| compound | symmetry | case | functional | remark | result |
|---|---|---|---|---|---|
| reaction Ru(C2H5)Cp(CO)2* + O* → Ru(cyclo[CCHCHCHCH])(C2H5)(CO)2* + OH* on Ru(0001) precovered with 7.5 O per nm² | - | surface cell area 1.59 nm² | rev-vdW-DF2 | - | ΔE_ZPE‡ for the forward reaction -0.15 eV |
| amorphous In-Ga mixed oxide with a molar In-to-Ga ratio of 2:1 | - | O atom (bonded to 2 In and 1 Ga; 2.94 Å from the defect) at interstitial H (charge -1; as a hydroxyl; nearest metals In at 2.5 Å, In at 2.6 Å, In at 2.7 Å, Ga at 2.8 Å and Ga at 3.1 Å) | HSE06 on r²SCAN geometries | such values missed their lab check; a learned potential made the glass; metals trap two of the electrons, and in HSE06 such forms are almost never as stable as charge +1; includes a lasting rearrangement of the glass; the sign means little, as η is near 1 | ¹⁷O quadrupole coupling constant (C_Q) 4.02 MHz |
| Zn2SnO4 (P4122) with Ti on 6.25% of the Zn sites (1.5×10²¹ cm⁻³) | - | periodic array of neutral dopants, site beside 6 O, at the undoped r2SCAN lattice, site symmetry 2, no spin-orbit coupling | TASK on r²SCAN geometries | not checked against measurements | electron Fermi energy (E_F − E_c) with the donors replaced by host atoms and their electrons compensated by jellium 1.301 eV |
| amorphous In-Ga mixed oxide with a molar In-to-Ga ratio of 1:5 | - | O atom (neighbours Ga at 1.82 Å (which has 4 O), Ga at 1.89 Å (4 O), Ga at 2.12 Å (5 O); 2.59 Å from the defect) at an O vacancy (charge 0; the missing O was bonded to 3 Ga; nearest metals Ga at 1.4 Å, Ga at 1.7 Å, Ga at 2.1 Å, Ga at 3.1 Å and Ga at 3.6 Å), broadened by 1 eV, energy scale aligned to the experimental peak of ZnO | LAK with a full core hole on r²SCAN geometries | not checked against measurements; a learned potential made the glass | absolute height of the 1st of 4 peaks in the oxygen K-edge absorption spectrum 0.41 Mb; peak absorption cross section at the oxygen K edge (2nd peak out of 4) 1.12 Mb; peak absorption cross section σ_peak at the oxygen K edge (3rd peak out of 4) 0.68 Mb; O K-edge XAS intensity at the top of peak 4 of 4 (as a cross section) 0.59 Mb |
| amorphous In-Zn mixed oxide with a molar In-to-Zn ratio of 2:1 | - | O atom (of a hydroxyl; neighbours Zn at 2.02 Å (which has 4 O), Zn at 2.09 Å (4 O), In at 2.33 Å (6 O); H at 0.967 Å; 0.97 Å from the defect) at interstitial H (charge +1; as a hydroxyl; nearest metals Zn at 2.4 Å, Zn at 2.5 Å, Zn at 2.5 Å, In at 2.8 Å and Zn at 2.9 Å) | r²SCAN ΔSCF | a learned potential made the glass; without the cell's charged background, about 0.2 eV higher per unit of positive charge | XPS chemical shift ΔE_b of the O 1s level relative to its mean in the defect-free film 2.02 eV |
| Cl-terminated m-HfO₂(1̄11) (9.2 Cl nm⁻²) | - | reaction Hf(acnac)* + Cl* + Hacnac(g) → Hf(acnac)2* + HCl(g) (acnac = 4-iminopent-2-en-2-olate) at a top Hf atom (originally bonded to 4 O and 3 Cl), 1.31 nm² surface cell | ωB97M-V//r²SCAN+rVV10 | not checked against measurements; includes the strain of a crowded layer; may include a rearrangement of the surface | reaction energy of the ligand's uptake -0.51 eV |
| WSi2 | I4/mmm | Ge on W's site, rich limits set by the pure elements or spontaneous vacancies, ignoring other compounds | PBEsol on r²SCAN geometries | not checked against measurements; may not be converged with the cell's size | Ge impurity formation energy in the W-rich limit, referenced to bulk Ge 5.24 eV; Ge impurity formation energy in the Si-rich limit, referenced to bulk Ge 3.90 eV |
| amorphous InGaZnO4 of low density (5.24 g/cm³) | - | metal with a share of the trapped electrons at interstitial H (charge -1; with two electrons trapped on metals) | LAK ΔSCF on r²SCAN geometries | not checked against measurements; a learned potential made the glass; without the cell's charged background, about 0.2 eV higher per unit of positive charge; some sites may ionize in a larger cell; most sites include a lasting rearrangement of the glass; most sites are probably less stable than at charge +1 | average Zn 2p binding energy shift for 5 sites occupied by Zn, with respect to the Zn average in the defect-free film 0.13 eV; Zn 2p XPS binding-energy shift from the element's average in the defect-free film (lowest of 5 sites occupied by Zn) -0.21 eV; Zn 2p chemical shift with respect to the average Zn 2p binding energy in the defect-free film, highest of 5 sites where that atom is zinc 0.61 eV |
| W₂C | P3̄1m, trigonal | interstitial O (Oᵢ) diffusion, highest-energy transition state of (001) in-plane migration, O with 6 W and 2 C neighbors | r²SCAN | rough, from a coarse k-mesh | defect relaxation volume 6.9 Å3 |
| alpha-Al₂O₃ | - | Ge–Zr complex (Ge(Al)–Zr(Al)), q = -1, S = 1/2, approximately C3 symmetry | PBEsol on HSE06 geometries | - | spin population summed over all Al atoms 0.03 electrons; spin population summed over all Ge atoms 0.38 electrons; spin population summed over all O atoms 0.40 electrons; spin population summed over all Zr atoms 0.19 electrons |
| unsupported (001) nanosheet comprising 6 cationic layers of m-Hf₀.₅Zr₀.₅O₂ (P21/c) | - | Hf–Zr plane-alternated film, 2×1 periodicity, bare, 2 Y_Hf and 1 V_O per cell of area 53 Å², dopants in the middle layers | r²SCAN+rVV10 | not checked against measurements; its sign can depend on which middle layer the dopants took | vacuum-level shift on doping at the face where the level was initially higher minus that at the face where it was initially lower 0.14 eV |
| amorphous In-Ga-Zn oxide (In:Ga:Zn = 2:1:1) | - | In atom (neighbours O at 2.04, 2.09, 2.30 and 2.37 Å; H at 1.73 Å; nearest metal In at 3.34 Å; 1.73 Å from the defect) at an O vacancy holding two H (charge 0; as two H on metals; the missing O was bonded to 3 In; nearest metals In at 1.9 Å, In at 2.1 Å, In at 2.3 Å, In at 3.1 Å and Ga at 3.4 Å) | LAK ΔSCF on r²SCAN geometries | not checked against measurements; a learned potential made the glass | XPS chemical shift ΔE_b of the In 3d level relative to its mean in the defect-free film 0.15 eV |
| SiCl4 adsorbed on Si-terminated NbSi2(10-12) precovered with 3.9 CH3O per nm² | - | 1.53 nm² cell | optB88-vdW//rev-vdW-DF2 | the same calculation in rev-vdW-DF2 missed its lab check on clean surfaces | binding energy to the surface (negative if bound) -0.55 eV; ΔE_ads relative to the clean surface (positive = weaker adsorption) -0.03 eV |
| diffusion of the interstitial N in bulk NiSi2 | - | - | RPBE | the same calculation in r2SCAN missed its lab check | migration energy barrier 0.33 eV |
| silanol-terminated SiO₂ (α-cristobalite, (101) face) with 4.9 single ≡Si–OH sites per nm² | - | Sb atom (in C8H24GeO2SbSi2; bonded to Ge and 2 Si) of the adsorbed product of the step O-Ge(OMe)3* + Sb(SiMe3)3 → O-Ge(OMe)2(Sb(SiMe3)2)* + SiMe3(OMe) (earlier: Ge(OMe)4 binds at O-H and loses OMe as MeOH), coverage = 0.61/nm2 | r²SCAN ΔSCF on r²SCAN+rVV10 geometries | not checked against measurements; the product may have lower forms | initial-state part of the Sb 3d5/2 shift (relative to Sb bonded to 3 Si in gaseous Sb(SiMe3)3) 1.61 eV |
| reaction SiH3N(CH3)2* → N(CH3)2* + SiH3* on Si-terminated MnP-type RhSi(011) (axes b < a < c) precovered with 7.6 Cl per nm² | - | surface cell area 1.58 nm² | rev-vdW-DF2 | this method missed its lab check on clean surfaces' barriers; the layer rearranges into a higher form than its reference, and a lower one may exist | E_a from the adsorbed reactant 0.47 eV |
| bare CoSi2(111), ending in a Si-Co-Si trilayer | - | ordered monolayer of the thiol C10H5F17S (R-SH → RS* + ½ H2, R = 1H,1H,2H,2H-perfluorodecyl), surface density 3.28 molecules per nm², 2 in each cell | rev-vdW-DF2 | - | gauche defect count of the molecular tails 0 per cell; average number of bonds formed with the substrate 2 per molecule; average S(molecule)–Si(surface) bond distance 2.21 Å; average S(molecule)–Co(surface) bond distance 2.29 Å |
| amorphous 2:3:1 indium-gallium-zinc oxide | - | O atom (bonded to 1 In and 2 Ga; 2.36 Å from the defect) at an O vacancy with one H 2.6 Å away (charge -1; as H on metal; the missing O was bonded to 3 In; the metals nearest to the vacant site are In at 1.5 Å, In at 2.0 Å, In at 2.3 Å, Ga at 3.1 Å and Zn at 3.2 Å) | r²SCAN | such values missed their lab check; a learned potential made the glass; metals trap two of the electrons, and in HSE06 such forms are almost never as stable as charge +1 | ¹⁷O quadrupole coupling constant (C_Q) 5.02 MHz; quadrupole asymmetry parameter η 0.72 |
| oxygen vacancy in amorphous In–Ga–Sn–O (In:Ga:Sn = 4:1:1) | - | - | HSE06 (relaxed in HSE06) | a learned potential made the glass; not checked against measurements; the RPA puts such levels lower in energy; leaves out sites that trap nothing; some of its traps are shallow in r2SCAN, and may ionise in a larger cell | standard deviation of the ε(+2/0) transition level across defect sites 0.47 eV; site-to-site variation (standard deviation) of the +2/0 level, after any energetically favorable hop at each charge 0.48 eV; σ_sites of the +2/0 transition level, both charges at a single site 0.29 eV |
| V_Si near the SiO₂/Si₀.₇₅Ge₀.₂₅(110) interface (Si₀.₇₅Ge₀.₂₅ pseudomorphic to Si) | - | depth 8.7 Å in Si₀.₇₅Ge₀.₂₅ from interface 1, 4 Si nearest neighbours | HSE | one site in one model; the defect moves or rebonds away from this site; a nearby site is lower; a lower state of another sort isn't counted; its rebonding leaves an atom further out short of a bond; not converged with the cell's size; this method missed its lab check | E_t − E_v (-2/-3), Si₀.₇₅Ge₀.₂₅ 0.90 eV; trap depth below the Si₀.₇₅Ge₀.₂₅ conduction band edge, -2/-3 transition 0.00 eV; thermodynamic transition level ε(-2/-3) relative to the valence band maximum of amorphous SiO₂ 4.73 eV; E_CBM(a-SiO₂) − ε(-2/-3) 2.74 eV |
| unsupported 6-cation-layer (100) slab cleaved from ferroelectric o-ZrO₂ (Pca21) | - | polar along c, each face carrying 3 H₂O per 26 Å² surface cell | HSE06 on r²SCAN+rVV10 geometries | the same calculation in r2SCAN+rVV10 missed its lab check; the bare film is only metastable | [E(slab + n H₂O) − E(bare slab) − n E(H₂O)]/n -0.899 eV |
| F on O's site in amorphous Ga2O3 | - | at an O site originally bonded to Ga at 1.79 Å, Ga at 1.86 Å, Ga at 1.98 Å | HSE06 (relaxed in HSE06) | a learned potential made the glass; not checked against measurements; one site in one model | Fermi level, counted upwards from the conduction band minimum, at which the ion takes two electrons and parts into a neutral O vacancy and a distant ion (charge +1) -0.45 eV |
| rutile (TiO₂) | - | Ti-site Pt, total magnetic moment 2 μB for q = +2 and 1 μB for q = +1 | r²SCAN | the spin is unsure; depends on the cell's size; the host also self-traps holes; from an extrapolated curve; such barriers missed their lab check, and real ones can be far lower | classical barrier to hole trapping by the defect in charge state +1, from configuration-coordinate curves 0.08 eV; ΔE_b for h⁺ capture (Marcus), initial charge state +1 0.08 eV |
| OsSi | Pm3̄m, cubic | unsupported 0.76-nm-thick nanosheet with (111) faces, made, 9 atomic planes, top and bottom surfaces terminated by silicon | RPBE on rescaled r²SCAN geometries | - | density of states at the Fermi level 0.480 states/(eV atom) |